Calculated properties

| Formula | Case | Functional | Remark | Result |
|---|---|---|---|---|
| a-SiO2 functionalized with OH at 4.1 groups/nm² | Si atom (in ClHSi; bonded to H and Cl, and to 2 O of the surface) of the adsorbed product of the step O-H* + O-SiHCl2* → (O)2SiHCl* + HCl (earlier: SiHCl3 binds at O-H and loses Cl as HCl), areal coverage of 0.69 per square nanometer | PBEsol ΔSCF on r2SCAN+rVV10 geometries | not checked against measurements; one small patch, and a learned potential made the glass; the surface is metastable, as it has a lower form; the product may have lower forms | ΔE_b(Si 2p3/2) relative to the Si site with bonds to H and 3 Cl in an isolated SiHCl3 molecule -0.86 eV |
| adsorbate-free Si(100) with buckled Si-Si dimers in a p(2×2) arrangement | Si atom (in C3H10NSi; bonded to N and 3 C) of reacted SiMe3(NHSiMe3) (split into C3H9Si (on Si) and C3H10NSi (on Si)), areal coverage of 0.85 per square nanometer | r2SCAN ΔSCF on r2SCAN+rVV10 geometries | not checked against measurements; other products may be lower | core-level Si 2p3/2 binding-energy shift (relative to Si bonded to N and 3 C in gaseous SiMe3(NHSiMe3)) -0.49 eV; initial-state part of the Si 2p3/2 shift (relative to Si bonded to N and 3 C in gaseous SiMe3(NHSiMe3)) 0.89 eV; final-state (screening) part of the Si 2p3/2 shift (relative to Si bonded to N and 3 C in gaseous SiMe3(NHSiMe3)) -1.38 eV |
| clean TiN(100) | Si atom (bonded to O and 3 C) of intact adsorbed SiMe3(OEt), areal coverage of 0.86 per square nanometer | PBEsol ΔSCF on r2SCAN+rVV10 geometries | not checked against measurements; the hole is probably overscreened in this small cell | core-level Si 2p3/2 binding-energy shift (relative to Si bonded to O and 3 C in gaseous SiMe3(OEt), after adding the adsorbate-free surface's work function) -0.69 eV |
| bare Mo(110) slab | Si atom (in C2H6Si; bonded to 2 C, and to 3 Mo of the surface) of the adsorbed product of the step SiMe3* → SiMe2* + Me* (earlier: SiMe3(NMe2) dissociates at its bond to NMe2), areal coverage of 0.89 per square nanometer | r2SCAN ΔSCF on r2SCAN+rVV10 geometries | not checked against measurements; the product may have lower forms | core-level Si 2p3/2 binding-energy shift (relative to Si bonded to N and 3 C in gaseous SiMe3(NMe2), after adding the adsorbate-free surface's work function) -2.00 eV; initial-state part of the Si 2p3/2 shift (relative to Si bonded to N and 3 C in gaseous SiMe3(NMe2), after adding the adsorbate-free surface's work function) 1.31 eV; final-state (screening) part of the Si 2p3/2 shift (relative to Si bonded to N and 3 C in gaseous SiMe3(NMe2), after adding the adsorbate-free surface's work function) -3.31 eV |
| 4H-SiC(0001), with one H on each top Si atom | Si atom (in C3H9Si; bonded to 3 C, and to Si of the surface) of the adsorbed product of the step Si-H* + SiMe3(NMe2) → Si-SiMe3* + HNMe2, coverage 1.02 per nm² | r2SCAN ΔSCF on r2SCAN+rVV10 geometries | not checked against measurements; the product may have lower forms | Si 2p3/2 XPS chemical shift vs. Si bonded to N and 3 C in gas-phase DMATMS -0.99 eV; initial-state part of the Si 2p3/2 shift (relative to Si bonded to N and 3 C in gaseous SiMe3(NMe2)) 0.75 eV; final-state (screening) part of the Si 2p3/2 shift (relative to Si bonded to N and 3 C in gaseous SiMe3(NMe2)) -1.74 eV |
| bare, unpassivated (0001) surface of the α polymorph of Al2O3 | Si atom (bonded to H and 3 Cl, and to O of the surface) of intact adsorbed SiHCl3, areal coverage of 0.73 per square nanometer | HSE06 ΔSCF on r2SCAN+rVV10 geometries | not checked against measurements; at best metastable, as a reacted form is lower; a bond of the surface opens | ΔE_b(Si 2p3/2) relative to the Si site with bonds to H and 3 Cl in an isolated SiHCl3 molecule -0.73 eV |
| Si-terminated bare CoSi2(111) surface (outermost trilayer Si-Co-Si) | Si atom (bonded to O and 3 C) of intact adsorbed SiMe3(OH), areal coverage of 0.91 per square nanometer | r2SCAN ΔSCF on r2SCAN+rVV10 geometries | not checked against measurements; the hole is probably overscreened in this small cell | core-level Si 2p3/2 binding-energy shift (relative to Si bonded to O and 3 C in gaseous SiMe3(OH), after adding the adsorbate-free surface's work function) 0.50 eV; final-state (screening) part of the Si 2p3/2 shift (relative to Si bonded to O and 3 C in gaseous SiMe3(OH), after adding the adsorbate-free surface's work function) -1.73 eV |
| clean NiAl(110) | Si atom (bonded to H and 3 N) of intact adsorbed SiH(NMe2)3, areal coverage of 1.08 per square nanometer | r2SCAN ΔSCF on r2SCAN+rVV10 geometries | not checked against measurements; at best metastable, as a reacted form is lower; the hole is probably overscreened in this small cell | core-level Si 2p3/2 binding-energy shift (relative to Si bonded to H and 3 N in gaseous SiH(NMe2)3, after adding the adsorbate-free surface's work function) 0.89 eV; final-state (screening) part of the Si 2p3/2 shift (relative to Si bonded to H and 3 N in gaseous SiH(NMe2)3, after adding the adsorbate-free surface's work function) -1.87 eV |